PBE0-D3(BJ) on r²SCAN+rVV10 geometries predicts that one H2 molecule in amorphous phase of TiSi₂O₆ (in the ring of 1 Ti, 7 Si and 8 O forming one cell's limiting constriction, whose centre lies 1.78 Å from the nearest atom of the undistorted network, shortest contact 2.24 Å for H···O) (remark: not checked against measurements; a learned potential made the glass) has an E_TS − E_gas for permeation (TS: highest point of the easiest path through the glass, gas: free-gas reference state) of 0.32 eV and a diffusion energy barrier ΔE_diff (top of the easiest pathway through the glass, with the lowest-energy site as zero) of 0.49 eV.
r²SCAN on r²SCAN+rVV10 geometries gives one Ar atom in porous organosilicate glass (SiCOH) with two methyl groups to three Si (modelled as Si27C18O45H54) (at one cell's bottleneck, centred 2.81 Å from the nearest atom of the undisturbed glass, closest contact Ar to H 2.88 Å) (remark: not checked against measurements; the glass is a bond-switching model; the top is approximate, as no saddle converged) an E_TS − E_gas for permeation (TS: highest point of the easiest path through the glass, gas: free-gas reference state) of -0.01 eV and a diffusion energy barrier ΔE_diff (top of the easiest pathway through the glass, with the lowest-energy site as zero) of 0.04 eV.
rev-vdW-DF2 on r²SCAN+rVV10 geometries predicts that one H2O molecule in amorphous SiC:H dielectric whose H atomic fraction is 42% (represented by Si₄₀C₄₄H₆₀) (remark: not checked against measurements; the glass is a bond-switching model; in some cells a lower path may be missing, or what the saddle joins is unconfirmed, or the barrier is only a lower bound for its path) has a median E_a for permeation (highest transition state on the easiest route through the glass vs. the free gas, n = 5 cells) of 1.05 eV and a diffusion energy barrier ΔE_diff (top of the easiest pathway through the glass, with the lowest-energy site as zero), median value for 5 cells of 1.52 eV.
rev-vdW-DF2 on r²SCAN+rVV10 geometries gives one Ne atom in amorphous SiO₂ containing one OH for every six silicon atoms (simulated as Si₃₆O₇₅H₆) (in a ring of 7 Si and 7 O atoms at the bottleneck of a single cell, with a closest contact of 2.16 Å (Ne–H), centered 2.01 Å from the nearest atom in the unperturbed amorphous structure) (remark: not checked against measurements; the glass is a bond-switching model) an E_TS − E_gas for permeation (TS: highest point of the easiest path through the glass, gas: free-gas reference state) of 0.62 eV and a diffusion energy barrier ΔE_diff (top of the easiest pathway through the glass, with the lowest-energy site as zero) of 0.72 eV.
r²SCAN on r²SCAN+rVV10 geometries predicts that one Ar atom in amorphous phase of Al₃O₃N (limiting constriction of one cell, 5 Al/1 N/4 O ring, centered 0.71 Å from the closest atom of the pristine network, d_min(Ar–Al) = 2.36 Å) (remark: not checked against measurements; a learned potential made the glass; bonds of the glass change; one of the path's saddles is unconfirmed, so the barrier may be too low) has an E_TS − E_gas for permeation (TS: highest point of the easiest path through the glass, gas: free-gas reference state) of 5.65 eV and a diffusion energy barrier ΔE_diff (top of the easiest pathway through the glass, with the lowest-energy site as zero) of 3.40 eV.
rev-vdW-DF2 on r²SCAN+rVV10 geometries gives one CO molecule in amorphous SiBCN network in which 8% of the atoms are hydrogen (simulation cell Si₂₈B₂₄N₅₄C₈H₁₀) (migration bottleneck in a single cell, within a ring of 4 Si, 4 B, 2 C and 6 N, nearest atom of the unperturbed glass 1.84 Å from the center, O–H the shortest contact at 1.88 Å) (remark: not checked against measurements; the glass is a bond-switching model; for the intact gas, which may also react with the glass) an E_TS − E_gas for permeation (TS: highest point of the easiest path through the glass, gas: free-gas reference state) of 0.98 eV and a diffusion energy barrier ΔE_diff (top of the easiest pathway through the glass, with the lowest-energy site as zero) of 1.38 eV.
r²SCAN+rVV10 predicts that one Ne atom in amorphous carbon hydrogenated to 36 at.% H (model composition C₉₆H₅₄) (bottleneck of one supercell, 27-atom C ring, centered 1.46 Å from the nearest atom of the pristine host, shortest guest–host distance 1.97 Å for Ne···H) (remark: not checked against measurements; the glass is a bond-switching model) has an E_TS − E_gas for permeation (TS: highest point of the easiest path through the glass, gas: free-gas reference state) of 0.77 eV, a diffusion energy barrier ΔE_diff (top of the easiest pathway through the glass, with the lowest-energy site as zero) of 0.85 eV and a zero-point energy (ZPE) correction to the energy barrier for permeation of 0.03 eV.
r²SCAN+rVV10 predicts that one Cl2 molecule in PSG with a cation fraction P/(P + Si) of 1/9 (model Si₃₂P₄O₇₄) (single-cell bottleneck, center-to-nearest-atom distance 1.71 Å in the pristine glass, closest approach 2.73 Å between Cl and O) (remark: not checked against measurements; the glass is a bond-switching model; the gas only turns or shifts at the saddle) has an E_TS − E_gas for permeation (TS: highest point of the easiest path through the glass, gas: free-gas reference state) of 1.67 eV, a diffusion energy barrier ΔE_diff (top of the easiest pathway through the glass, with the lowest-energy site as zero) of 2.31 eV and a zero-point energy (ZPE) correction to the energy barrier for permeation of 0.04 eV.
PBE0-D3(BJ) on r²SCAN+rVV10 geometries gives one Ne atom in amorphous SiO2 (remark: not checked against measurements; a learned potential made the glass) a median E_a for permeation (highest transition state on the easiest route through the glass vs. the free gas, n = 5 cells) of 0.39 eV and a diffusion energy barrier ΔE_diff (top of the easiest pathway through the glass, with the lowest-energy site as zero), median value for 5 cells of 0.47 eV.
rev-vdW-DF2 on r²SCAN+rVV10 geometries predicts that one Cl2 molecule in amorphous Si4O5N2 (at one cell's bottleneck, in a ring of 8 Si, 2 N and 6 O atoms, centred 1.82 Å from the nearest atom of the undisturbed glass, closest contact Cl to O 2.64 Å) (remark: not checked against measurements; a learned potential made the glass; for the intact gas, which may also react with the glass) has an E_TS − E_gas for permeation (TS: highest point of the easiest path through the glass, gas: free-gas reference state) of 1.95 eV and a diffusion energy barrier ΔE_diff (top of the easiest pathway through the glass, with the lowest-energy site as zero) of 1.82 eV.
rev-vdW-DF2 on r²SCAN+rVV10 geometries gives one Ar atom in amorphous HfSiO4 (at one cell's bottleneck, in a ring of 3 Hf, 4 Si and 7 O atoms, centred 1.96 Å from the nearest atom of the undisturbed glass, closest contact Ar to O 2.47 Å) (remark: not checked against measurements; a learned potential made the glass; bonds of the glass change) an E_TS − E_gas for permeation (TS: highest point of the easiest path through the glass, gas: free-gas reference state) of 2.17 eV and a diffusion energy barrier ΔE_diff (top of the easiest pathway through the glass, with the lowest-energy site as zero) of 2.04 eV.
PBE0-D3(BJ) on r²SCAN+rVV10 geometries predicts that one H2 molecule in amorphous phase of MgSiO₃ (in the ring of 1 Mg, 4 Si and 5 O forming one cell's limiting constriction, whose centre lies 1.74 Å from the nearest atom of the undistorted network, shortest contact 2.10 Å for H···O) (remark: not checked against measurements; a learned potential made the glass) has an E_TS − E_gas for permeation (TS: highest point of the easiest path through the glass, gas: free-gas reference state) of 1.26 eV and a diffusion energy barrier ΔE_diff (top of the easiest pathway through the glass, with the lowest-energy site as zero) of 1.42 eV.
rev-vdW-DF2 on r²SCAN+rVV10 geometries predicts that one CH4 molecule in OSG network (SiCOH) of composition Si₂₂C₂₂O₃₃H₆₆ with as many CH3 groups as silicon atoms (single-cell bottleneck, center-to-nearest-atom distance 1.79 Å in the pristine glass, closest approach 2.25 Å between H and O) (remark: not checked against measurements; the glass is a bond-switching model; one of the path's saddles is unconfirmed, so the barrier may be too low; a lower path may be missing) has an E_TS − E_gas for permeation (TS: highest point of the easiest path through the glass, gas: free-gas reference state) of 0.43 eV and a diffusion energy barrier ΔE_diff (top of the easiest pathway through the glass, with the lowest-energy site as zero) of 0.73 eV.
PBE0-D3(BJ) on r²SCAN+rVV10 geometries gives one H2 molecule in amorphous Si3N4 (at one cell's bottleneck, centred 1.76 Å from the nearest atom of the undisturbed glass, closest contact H to N 1.89 Å) (remark: not checked against measurements; a learned potential made the glass; for the intact gas, which may also react with the glass; the gas reacts beyond the saddle) an E_TS − E_gas for permeation (TS: highest point of the easiest path through the glass, gas: free-gas reference state) of 2.52 eV and a diffusion energy barrier ΔE_diff (top of the easiest pathway through the glass, with the lowest-energy site as zero) of 2.58 eV.
r²SCAN+rVV10 predicts that one Ar atom in amorphous phase of Al₂SiO₅ (in the ring of 5 Al, 2 Si and 7 O forming one cell's limiting constriction, whose centre lies 1.48 Å from the nearest atom of the undistorted network, shortest contact 2.46 Å for Ar···O) (remark: not checked against measurements; a learned potential made the glass; bonds of the glass change) has an E_TS − E_gas for permeation (TS: highest point of the easiest path through the glass, gas: free-gas reference state) of 2.53 eV and a zero-point energy (ZPE) correction to the energy barrier for permeation of 0.03 eV.
r²SCAN on r²SCAN+rVV10 geometries gives one CH4 molecule in borophosphosilicate glass (BPSG) with 3 B and 2 P atoms per 14 Si atoms (Si₂₈B₆P₄O₇₅ cell) (at the limiting constriction of one cell, ringed by 4 Si, 1 B, 2 P and 7 O atoms, centre 1.94 Å from the nearest atom of the unperturbed matrix, nearest contact H–O at 2.14 Å) (remark: not checked against measurements; the glass is a bond-switching model) an E_TS − E_gas for permeation (TS: highest point of the easiest path through the glass, gas: free-gas reference state) of 2.35 eV and a diffusion energy barrier ΔE_diff (top of the easiest pathway through the glass, with the lowest-energy site as zero) of 2.38 eV.
r²SCAN on r²SCAN+rVV10 geometries predicts that one Ne atom in hydrogenated amorphous silicon (a-Si:H) containing 10% hydrogen (H₁₂Si₁₀₈ supercell) (bottleneck of one supercell, 16-atom Si ring, centered 1.38 Å from the nearest atom of the pristine host, shortest guest–host distance 2.00 Å for Ne···H) (remark: not checked against measurements; a learned potential made the glass) has an E_TS − E_gas for permeation (TS: highest point of the easiest path through the glass, gas: free-gas reference state) of 1.03 eV and a diffusion energy barrier ΔE_diff (top of the easiest pathway through the glass, with the lowest-energy site as zero) of 0.98 eV.
r²SCAN+rVV10 gives one HCl molecule in amorphous SiOCN network in which 11% of the atoms are hydrogen (simulation cell Si₄₀O₄₀N₁₈C₁₀H₁₄) (remark: not checked against measurements; the glass is a bond-switching model; for the intact gas, which may also react with the glass) a median E_a for permeation (highest transition state on the easiest route through the glass vs. the free gas, n = 5 cells) of 1.06 eV, a ZPVE-corrected permeation energy barrier (top of the easiest percolation path through the glass, free gas taken as zero, median over 5 cells) of 1.14 eV, a diffusion energy barrier ΔE_diff (top of the easiest pathway through the glass, with the lowest-energy site as zero), median value for 5 cells of 1.62 eV and an activation energy for diffusion with ZPE correction (peak of the most favourable route through the glass, measured from the lowest-energy site, median across 5 cells) of 1.65 eV.
r²SCAN+rVV10 gives one H2 molecule in a-SiOₓ (x = 1.5, Si₄₄O₆₆ model) (at the bottleneck of one simulation cell, within a ring of 8 Si and 7 O, centered 1.86 Å from the nearest atom of the unperturbed glass, shortest contact H···O 2.23 Å) (remark: not checked against measurements; the glass is a bond-switching model) an E_TS − E_gas for permeation (TS: highest point of the easiest path through the glass, gas: free-gas reference state) of 0.66 eV, a diffusion energy barrier ΔE_diff (top of the easiest pathway through the glass, with the lowest-energy site as zero) of 0.81 eV and a zero-point energy (ZPE) correction to the energy barrier for permeation of 0.13 eV.
rev-vdW-DF2 on r²SCAN+rVV10 geometries gives one triplet O2 molecule in CH₂-bridged OSG (SiCOH) with CH₂ at 25% of the bridging sites (modeled as Si₃₂C₁₆O₄₈H₃₂) (at the limiting constriction of one model cell, a ring with 7 Si and 7 O, centered 2.43 Å from the closest atom of the gas-free glass, tightest contact O–O at 2.67 Å) (remark: not checked against measurements; the glass is a bond-switching model; the search can miss sites where the gas takes an electron or reacts) an E_TS − E_gas for permeation (TS: highest point of the easiest path through the glass, gas: free-gas reference state) of 0.35 eV and a diffusion energy barrier ΔE_diff (top of the easiest pathway through the glass, with the lowest-energy site as zero) of 0.54 eV.
PBE0-D3(BJ) on r²SCAN+rVV10 geometries predicts that one Ne atom in FSG dielectric (SiOF) with [F] = 7 at.% (Si₃₆F₈O₆₈) (remark: not checked against measurements; the glass is a bond-switching model; in some cells the top is approximate, as no saddle converged) has a median E_a for permeation (highest transition state on the easiest route through the glass vs. the free gas, n = 5 cells) of 0.30 eV and a diffusion energy barrier ΔE_diff (top of the easiest pathway through the glass, with the lowest-energy site as zero), median value for 5 cells of 0.38 eV.
rev-vdW-DF2 on r²SCAN+rVV10 geometries predicts that one H2O molecule in a-SiOₓ (x = 1.75, Si₄₀O₇₀ model) (at the bottleneck of one simulation cell, within a ring of 8 Si and 7 O, centered 2.43 Å from the nearest atom of the unperturbed glass, shortest contact H···O 1.85 Å) (remark: not checked against measurements; the glass is a bond-switching model) has an E_TS − E_gas for permeation (TS: highest point of the easiest path through the glass, gas: free-gas reference state) of 0.09 eV and a diffusion energy barrier ΔE_diff (top of the easiest pathway through the glass, with the lowest-energy site as zero) of 0.62 eV.
r²SCAN+rVV10 gives one CH4 molecule in hydrogenated amorphous silicon nitride (SiN:H) with 20% H (modelled as Si44N62H26) (at one cell's bottleneck, in a ring of 9 Si and 9 N atoms, centred 1.72 Å from the nearest atom of the undisturbed glass, closest contact H to H 1.74 Å) (remark: not checked against measurements; the glass is a bond-switching model) an E_TS − E_gas for permeation (TS: highest point of the easiest path through the glass, gas: free-gas reference state) of 1.72 eV, a diffusion energy barrier ΔE_diff (top of the easiest pathway through the glass, with the lowest-energy site as zero) of 2.12 eV and a zero-point energy (ZPE) correction to the energy barrier for permeation of 0.15 eV.
rev-vdW-DF2 on r²SCAN+rVV10 geometries predicts that one Ar atom in Si₄₂C₁₀O₆₄ model of amorphous silicon oxycarbide containing 9 at.% carbon and no hydrogen (in the ring of 10 Si, 1 C and 9 O forming one cell's limiting constriction, whose centre lies 2.33 Å from the nearest atom of the undistorted network, shortest contact 2.57 Å for Ar···O) (remark: not checked against measurements; the glass is a bond-switching model) has an E_TS − E_gas for permeation (TS: highest point of the easiest path through the glass, gas: free-gas reference state) of 1.07 eV and a diffusion energy barrier ΔE_diff (top of the easiest pathway through the glass, with the lowest-energy site as zero) of 1.34 eV.